{"formula": "LaMn2BSi2", "sg": "P4/mmm", "case": "Al substituting for Si, 1 in 8", "xc": "r2SCAN", "maximum site-projected spin moment [μ_B]": 1.125}
{"formula": "GaFe4Hf5", "sg": "P4/mmm", "xc": "PBEsol", "magnetic moment per atom [μ_B/atom]": 0.10}
{"formula": "Ni3Co4Ir", "sg": "P3m1", "case": "(11-20) surface, t_film = 5.1 Å", "xc": "PBEsol", "work function φ [eV]": 4.75}
{"formula": "Ru12AlGa2", "sg": "I4/m", "xc": "LDA", "remark": "doubtful: it includes the strain energy of another functional's geometry", "heat of formation [eV per atom]": 0.02}
{"formula": "caesium manganese chloride", "sg": "Pm-3m", "case": "neutral H interstitial (H_{i}), simulation box of 30 atoms", "xc": "WC", "total spin magnetic moment of the cell [μ_B]": 1, "maximum site-projected spin moment [μ_B]": 4.252}
{"formula": "rock-salt GaP", "sg": "Fm-3m", "case": "(001) surface, 10.2 Å film", "xc": "CHGNet 0.3.0 (machine-learned potential)", "γ_surf [J/m^2]": 0.01, "lab value": "GaP (F-43m): surface energy 1.5 J/m² (single crystal, (110) face, indentation bend fracture)"}
{"formula": "IrY2LaO7", "sg": "Cmcm", "xc": "r2SCAN", "V/N [Å^3/atom]": 13.3}
{"formula": "NiPd2Co2", "sg": "I4mm", "case": "(110) surface, t_film = 3.7 Å", "xc": "HSEsol", "calculated band-gap energy [eV]": 0.00}
{"formula": "CoSeBr", "sg": "Pmmn", "xc": "r2SCAN+rVV10", "unit-cell parameter a [Å]": 3.470, "length of lattice vector b [Å]": 4.707, "lattice constant c [Å]": 7.690, "D_calc [g/cc]": 5.758, "average nearest-neighbor distance ⟨dNN⟩ [Å]": 2.361, "mean spacing of neighbouring layers [Å]": 7.690}
{"formula": "Hf4GeSi", "sg": "P4/mcc", "xc": "LDA", "remark": "doubtful", "N(E) within ~0.4 eV of EF [states/eV per atom]": 0.459}
{"formula": "Tl2CoGeO6", "sg": "R3", "case": "Pb on the Tl site (PbTl) (site 2 of 2), substituted fraction x = 1/8", "xc": "r2SCAN", "remark": "doubtful: two programs disagree under PBEsol", "substitution energy E_sub [eV]": -0.44}
{"formula": "TlPdY", "sg": "P31m", "case": "Sn on the Tl site (SnTl), substituted fraction x = 1/9", "xc": "PBEsol", "substitution energy E_sub [eV]": -0.95}
{"formula": "Nb4Ta2As3P3", "sg": "Cm", "case": "neutral Ta vacancy (VTa) (next to 2 As and 4 P), simulation box of 36 atoms", "xc": "r2SCAN", "mean outward displacement of first-shell atoms from the defect site [Å]": -0.006, "max. displacement of host atoms [Å]": 0.095}
{"formula": "CrCo5Ga4", "sg": "P4/mmm", "case": "(110) surface, 8.0 Å film", "xc": "PBEsol", "γ_surf [J/m^2]": 1.91}
{"formula": "In3AsS3", "sg": "P1", "case": "Sn on the As site (SnAs), substituted fraction x = 1/4", "xc": "r2SCAN", "remark": "doubtful: the moment doesn't fit the electron count, so bands are partly filled on this k-mesh", "calculated HOMO-LUMO energy gap ΔEHL [eV]": 0.000}
{"formula": "VRh6Ga", "sg": "P4/mmm", "case": "Ni substituting for Rh (next to 8 Rh and 4 V), 1 in 24", "xc": "MACE-MPA-0 (machine-learned potential)", "substitution energy E_sub [eV]": 0.05}